DFT results

3C-SiC in F-43m, Al on Si's site, charge -1, no free-carrier scattering, 1e20 defects/cm³ by r2SCAN + T-matrix and Boltzmann transport (remark: this method missed its lab check on dopants that give free carriers; the defect's scattering is probably a little low) → κ_lat at 300 K with the defect modeled as a pure force-constant perturbation 432 W/mK
diamond (C), Sc on a lattice site, defects of charge -1, ignoring scattering from mobile carriers by r2SCAN + T-matrix and Boltzmann transport (remark: this method missed its lab check on dopants that give free carriers; may not be converged in the phonon mesh) → κ_lat(300 K) at a defect concentration of 1×10¹⁷ cm⁻³ 2310 W/mK, κ_ph (T = 300 K, n_def = 1 × 10¹⁸ cm⁻³) 2150 W/mK, phonon contribution to the thermal conductivity at 300 K with 1 × 10¹⁹ defects per cm³ 1440 W/mK, lattice thermal conductivity κ_L (300 K, 1e20 defects/cm³) 461 W/mK
AlAs, Sn-on-Al substitution, defects of charge +1 at 1 × 10²⁰ cm⁻³, no scattering by free electrons or holes by PBEsol (partly with r2SCAN force constants) + T-matrix and Boltzmann transport (remark: the same calculation in r2SCAN missed its lab check on dopants that give free carriers; the defect's scattering is probably a little low) → k_L (T = 300 K, boundary scattering length 20 nm) 6.51 W/mK, k_L (T = 300 K, boundary scattering length 100 nm) 13.3 W/mK, k_L (T = 300 K, boundary scattering length 1000 nm) 22.7 W/mK
ZnInGaO4 in R3m, Ge on Ga's site, ordered model, charge +1, no free-carrier scattering, averaged over directions by r2SCAN + T-matrix and Boltzmann transport (remark: this method missed its lab check on dopants that give free carriers; the defect's scattering is probably a little low; the real, disordered material conducts heat much less well) → κ_lat(300 K) at a defect concentration of 1×10¹⁷ cm⁻³ 24.8 W/mK, κ_ph (T = 300 K, n_def = 1 × 10¹⁸ cm⁻³) 24.8 W/mK, phonon contribution to the thermal conductivity at 300 K with 1 × 10¹⁹ defects per cm³ 24.7 W/mK, lattice thermal conductivity κ_L (300 K, 1e20 defects/cm³) 24.3 W/mK, κ_lat(300 K) at a defect concentration of 1×10²¹ cm⁻³ 21.3 W/mK